polar orthorhombic ZrO2 (Pca2₁) with N on 3.12% of anion sites, charge-compensated by vacancies on 1.56% of O sites, (001) thin film, ε_biaxial = +2%, Zr32O61N2 supercell, coherent switching via Pbcm with oxygen passing through the cation layers / GGA-PBEsol (remark: the same calculation in r2SCAN+rVV10 missed its lab check; real films switch at far lower fields) / E_c,int from the path's maximum slope, forward direction 16.2 MV/cm / E_c,int from the path's maximum slope, backward direction 14.9 MV/cm
the reaction H2* → 2 H* on Mo(110) precovered with 3.6 PF3 per nm², 1.12 nm² cell / harmonic transition-state theory on RPBE//rev-vdW-DF2 / log10(k_rev/s⁻¹) at 300 °C, per site at unit coverages 4.8
AlH(CH3)2* → AlH(CH3)* + CH3* on Al/Ru-terminated RuAl(110) / harmonic transition-state theory on optB88-vdW//rev-vdW-DF2 (remark: the same calculation in rev-vdW-DF2 missed its lab check on barriers; it probably has a faster way to split; the saddle is mainly another motion than the bond's breaking) / log10 k_fwd (s⁻¹) at 200 °C 12.0 / log10 k_fwd (s⁻¹) at 300 °C 12.1 / log10 k_fwd (s⁻¹) at 400 °C 12.2 / log10(k_rev/s⁻¹) at 300 °C, per site at unit coverages 9.0 / reactive sticking coefficient at 300 °C (log10) 0.0
hydroxylated α-Al2O3(0001), with 15.3 bridging OH per nm², band of the symmetric Si-O stretch of O bonded to C and Si (mixed with the skeletal bend at Si bonded to C and three O; the higher in wavenumber of 2 such; one mode per cell) at the reacting site after the step O-H* + SiPh(OMe)3 → O-SiPh(OMe)2* + MeOH, 1.4 nm² cell / GGA-PBEsol (remark: such values missed their lab check in r2SCAN+rVV10; the product may have lower forms) / harmonic wavenumber 719 cm^-1
amorphous Ga-Zn mixed oxide with a molar Ga-to-Zn ratio of 5:1, Ga atom (bonded to 5 O; 3.92 Å from the defect) at an O vacancy (charge +2; the missing O was bonded to 2 Ga and 1 Zn; nearest metals Ga at 2.1 Å, Ga at 2.5 Å, Zn at 2.6 Å, Ga at 2.9 Å and Ga at 3.3 Å) / r²SCAN (remark: not checked against measurements; a learned potential made the glass; includes a lasting rearrangement of the glass; without the cell's charged background, about 0.2 eV higher per unit of positive charge; with the core hole its sign may differ) / initial-state ΔBE(Ga 1s) vs. the Ga mean in the defect-free film 0.07 eV / initial-state ΔBE(Ga 1s) vs. the same atom without the defect -0.09 eV
polar orthorhombic (Pca21) Hf0.5Zr0.5O2 with Zn on 3.12% of the cation sites and W on 3.12% of the cation sites, stress-free, one quasi-random Hf15Zr15ZnWO64 cell / HSE (remark: not checked against measurements) / a 5.258 angstrom / unit-cell dimension along the b axis 5.038 angstrom / lattice constant c 5.070 angstrom
MgZnO2 (Pmc21) with Hf on 12.5% of the Zn sites (2.6×10²¹ cm⁻³), ordered alloy, periodic array of neutral dopants, at the undoped r2SCAN lattice, no spin-orbit coupling / LAK on r²SCAN geometries (remark: not checked against measurements; the host is distorted throughout the cell) / doping-induced valence band edge shift (aligned at the host cores) -0.198 eV / remaining spectral weight at the top of the valence band 64 % / hafnium character of the valence band edge 0.5 %
wurtzite GaN [P63mc], F on N's site next to F on N's site, charge +1, spin 1/2, about C1 symmetry, nucleus: F with 2 Ga at 1.88 to 2.11 Å, part of the defect, 2.91 Å from the atom with the most spin / DD-PBE0 on HSE06 geometries (remark: this charge is never the stable one) / Fermi contact hyperfine constant for ¹⁹F 70.6 MHz / ¹⁹F dipolar hyperfine coupling T (A∥ = A_iso + 2T) 28.9 MHz / Voronoi spin population of the atom 0.029 electrons
iridium [Fm-3m], substrate-free layer, 5.12 nm thick, parallel to the (111) plane, 23-atomic-layer-thick film / r²SCAN / relaxed interlayer distance between layers 1 and 2 from the top 2.173 angstrom / relaxed interlayer distance between layers 2 and 3 from the top 2.211 angstrom / relaxed interlayer distance between layers 3 and 4 from the top 2.233 angstrom
amorphous Zr2Al2O7, reaction Al-O + HCl → Al-Cl + H-O of one molecule with one Al-O bond, lowest found in a search over such bonds / r²SCAN on r²SCAN+rVV10 geometries (remark: the same calculation in r2SCAN+rVV10 missed its lab check on reaction energies; a learned potential made the glass; the search is unsure in glasses with a metal; the attacked bond doesn't fully break) / reaction energy ΔE referenced to the isolated molecule and the bare glass, negative if favorable 0.27 eV
gaseous SiH(CH3)2(NH2) / ωB97X-D3(BJ) / electric dipole magnitude 0.55 D
monoclinic ZrO2 [P21/c], Ni on Zr's site, charge +2, spin 1, about C1 symmetry, nucleus: Zr with 7 O at 2.03 to 2.38 Å, 2.38 Å from the atom with the most spin / r²SCAN on HSE06 geometries (remark: hardly checked against measurements for such a metal; a lower, rearranged state exists; the isotropic part is numerically unsure by about 3 MHz; the isotropic part lacks core polarization; in a test radical the isotropic part was over 25% off the all-electron value) / ⁹¹Zr isotropic hyperfine coupling constant 8.16 MHz
4H-carborundum [P63mc], N_i-Ti_Si associate, ground-state structure at each charge state q / DD-r²SCAN (remark: the spin is unsure; not checked against measurements) / defect relaxation volume in charge state +1 at E_F = E_VBM 13.7 Å³ / relaxation volume ΔV_rel of the +1 charge state, Fermi energy at the conduction band edge 14.2 Å³ / dE_f/dε_∥ ((001) biaxial strain, tension positive, charge state +1, E_F = E_VBM) -240 meV/% / rate of change of the formation energy with uniaxial-stress tensile strain along [100], q = +1, Fermi energy at the valence band edge, lowest value over orientations -103 meV/% / formation energy change per unit tensile strain under [100] uniaxial stress, highest value over orientations, q = +1, E_F at the valence band maximum -82 meV/%
amorphous Ga-Zn oxide (Ga:Zn = 1:1), O atom (bonded to 1 Ga and 2 Zn; 2.81 Å from the defect) at an O vacancy holding one H (charge -1; as H on metal; the missing O was bonded to 2 Ga and 1 Zn; nearest metals Ga at 1.9 Å, Zn at 2.1 Å, Ga at 2.6 Å, Zn at 3.0 Å and Zn at 3.1 Å) / HSE06 on r²SCAN geometries (remark: such values missed their lab check; a learned potential made the glass; metals trap two of the electrons) / C_Q(¹⁷O) 4.16 MHz
α-Ga2O3 (R-3c) with W on 6.25% of the Ga sites (2.6×10²¹ cm⁻³), periodic array of neutral dopants, at the undoped r2SCAN lattice, no spin-orbit coupling / HSE06 on r²SCAN geometries (remark: not checked against measurements) / calculated W d in-gap level position (majority spin, mean) relative to the valence band maximum 3.73 eV / calculated lower edge of the majority-spin in-gap W d band relative to the VBM 3.65 eV / calculated E_top of the majority-spin W d gap level − E_VBM 3.85 eV / filling of the majority-spin W d level in the gap 100 % / W-projected weight of the spin-majority W d gap state 78 %
HfZrO4 [Pc], Si on Hf's site next to Si on Hf's site, polar orthorhombic phase, Hf and Zr in alternate (001) planes, charge -1, spin 1/2, about C1 symmetry, nucleus: Hf with 7 O at 2.04 to 2.33 Å, 3.53 Å from the atom with the most spin / HSE (remark: hardly checked against measurements for such a metal; this charge is never the stable one; the isotropic part lacks core polarization) / principal component of A(¹⁷⁷Hf) with the smallest absolute value 6.90 MHz / ¹⁷⁷Hf A-tensor eigenvalue of intermediate magnitude 7.80 MHz / largest-magnitude principal value of the ¹⁷⁷Hf hyperfine tensor 8.08 MHz
bare anatase TiO2(001), etch step COF2(g) → COF (on 1 O and 1 Ti) + F (on 1 Ti) (COF2 breaking its C-F bond), 1.28 nm² cell / r²SCAN+rVV10 (remark: not checked against measurements; a barrierless path may exist; a higher saddle may lie on the way; the path starts from an adduct; the saddle covers only a later part of the step; the saddle covers only part of the step; the surface is metastable, as it has a lower form) / reverse activation energy 1.01 eV
AlGa3P4 [P-43m], point defect Ir_Ga, ordered phase of the alloy / DD-RSH-CAM / nearest-neighbour Ir–P distance, charge state +2 2.25 angstrom / off-center displacement of Ir (charge state +2) 0.01 angstrom / nearest-neighbour Ir–P distance, charge state +1 2.27 angstrom / off-center displacement of Ir (charge state +1) 0.10 angstrom / nearest-neighbour Ir–P distance, charge state 0 2.27 angstrom / off-center displacement of Ir (charge state 0) 0.24 angstrom
amorphous-phase GeSe, reaction Ge-Se + H2 → Ge-H + H-Se of one molecule with one Ge-Se bond, a single 2.4 Å bond, picked for its low product energy, between the attacked Ge (bound to 4 Se) and the leaving Se (bound to 2 Ge, bond angle 94°) / r²SCAN+rVV10 (remark: this method missed its lab check on reaction energies; a learned potential made the glass) / reaction energy ΔE referenced to the isolated molecule and the bare glass, negative if favorable 0.09 eV
silicon(IV) oxide, lattice Si atom given an initial recoil energy, α-quartz lattice, CN = 4 (O), N_atoms = 180, T = 0 K, angle of recoil to [0001] ≈ 3°, to an outward bond vector = 42°, impact parameter b = 0.9 Å for O at 4.3 Å along the recoil direction / r²SCAN molecular dynamics (remark: this method missed its lab check in oxides; a lower window of damage may have been missed; from the kinematics of one head-on collision with a free atom) / kinematic threshold energy E_th of incident Xe ions for any lasting lattice damage 77.2 eV / electron beam energy threshold for any lasting displacement damage 409 keV
gaseous ZnMe2(PMe3), name: dimethyl(trimethylphosphine)zinc / binary-encounter-Bethe (BEB) theory on G0W0 levels//ωB97X-D3(BJ) (remark: not checked against measurements) / total electron-impact ionization cross section at 70 eV 22.6 Å² / total electron-impact ionization cross section at 100 eV 22.1 Å² / total electron-impact ionization cross section at 200 eV 17.9 Å² / total electron-impact ionization cross section at 500 eV 10.9 Å² / total electron-impact ionization cross section at 1000 eV 6.75 Å²
Si(100)-(2×1):F with F–Si–Si–F dimers, C atom (bonded to 3 H and Al; C-Al 1.97 Å; one of 2 alike) of intact adsorbed AlMe3, adsorbate coverage of 0.85 per nm² / r²SCAN ΔSCF on r²SCAN+rVV10 geometries (remark: its lab check passed, but had no case like this; at best metastable, as a reacted form is lower) / C 1s BE (vs. E_vac of the adsorbate-free surface, one-point calibration to experiment) 288.22 eV
acetylacetone (enol) adsorbed on AlN(10-10), with one NH2 on each top Al and one H on each top N, coverage 1.08 per nm², reacted: split into C5H7O2 (unbound) and H (on N), 1 O-H bond opened / HSE06-D3//r²SCAN+rVV10 (remark: not checked against measurements; other products may be lower) / reactive adsorption energy from the gas (negative if exothermic) -1.22 eV
amorphous InGaZnO4, Zn atom (neighbours O at 1.93, 1.96, 1.99 and 2.04 Å; nearest metal Ga at 2.97 Å; 2.04 Å from the defect) at an O vacancy (charge +2; the missing O was bonded to 1 In and 2 Zn; nearest metals Zn at 2.0 Å, In at 2.2 Å, Zn at 2.4 Å, Ga at 2.7 Å and Ga at 2.7 Å) / LAK on r²SCAN geometries (remark: such values missed their lab check; a learned potential made the glass) / nuclear quadrupole coupling constant C_Q of ⁶⁷Zn 23.7 MHz / η (EFG) 0.42